Task: estimate the r²SCAN with HSE06 band edges result for F on the Se site in La2SiO4Se in Pbcm (at the chemical potential limit most favorable to the defect) (remark: further charges may be stable).
Answer: formation energy with Fermi level in mid gap 0.47 eV

Task: estimate the r²SCAN with HSE06 band edges result for O on the P site in Zn2Ge2As3P in C2 (at the chemical potential limit most favorable to the defect).
Answer: formation energy with Fermi level in mid gap 1.89 eV